First-principles data

| Crystal | System | Method | Effective number of nearest neighbors of N | d_mean(N), bond length [Å] |
|---|---|---|---|---|
| layered hexagonal phase of Al0.67Sc0.33N with a lanthanum cation fraction of 2.08%, constrained to stay flat | fully relaxed, single Al31Sc16LaN48 SQS | r²SCAN+rVV10 | 4.5 | 2.021 |
| ZB Al0.67Sc0.33N containing 8.33% lutetium (cation basis) | fully relaxed, single Al28Sc16Lu4N48 SQS | r²SCAN+rVV10 | 3.8 | 1.972 |
| Mg-Ti co-doped wurtzite GaN with 8.33% Mg and 8.33% Ti on the cation sites | fully relaxed, single Ga40Mg4Ti4N48 SQS | r²SCAN+rVV10 | 3.9 | 1.950 |
| Zn-Nb co-doped wurtzite GaN with 4.17% Zn and 2.08% Nb on the cation sites | fully relaxed, single Ga45Zn2NbN48 SQS | r²SCAN+rVV10 | 4.0 | 1.947 |
| wurtzite Al0.67Sc0.33N doped with 16.7% B on the cation sites | (0001) thin film under +2% biaxial strain, one quasirandom Al24Sc16B8N48 supercell | r²SCAN+rVV10 | 2.7 | 1.770 |
| Ga-Lu co-doped wurtzite AlN with 16.7% Ga and 16.7% Lu on the cation sites | fully relaxed, single Al32Ga8Lu8N48 SQS | r²SCAN+rVV10 | 3.8 | 1.933 |
| Be-Si co-doped wurtzite GaN with 25% Be and 25% Si on the cation sites | fully relaxed, single Ga24Be12Si12N48 SQS | r²SCAN+rVV10 | 3.7 | 1.833 |
| Ca-Si co-doped wurtzite AlN with 16.7% Ca and 16.7% Si on the cation sites | (0001) thin film under -3% biaxial strain, one quasirandom Al32Ca8Si8N48 supercell | r²SCAN+rVV10 | 3.3 | 1.847 |
| GaN with dual cation substitution by Zn (25%) and Ti (25%) in the layered-hexagonal (h-BN-type) phase, layers held planar | fully relaxed, single Ga24Zn12Ti12N48 SQS | r²SCAN+rVV10 | 4.0 | 1.985 |
| polar orthorhombic (Pca21) HfO2 with Nb on 6.25% of the cation sites and N on 3.12% of the anion sites | stress-free, one quasi-random Hf30Nb2O62N2 cell | r²SCAN+rVV10 | 3.4 | 2.080 |
| layered hexagonal (held flat) Al0.75Sc0.25N with Gd on 12.5% of the cation sites | stress-free, one quasi-random Al30Sc12Gd6N48 cell | r²SCAN+rVV10 | 4.2 | 2.031 |
| Ca-doped rocksalt Al0.75Sc0.25N with 18.8% cation substitution and charge-compensating vacancies on 6.25% of the nitrogen sites | fully relaxed, single Al27Sc12Ca9N45 SQS | r²SCAN+rVV10 | 4.2 | 2.041 |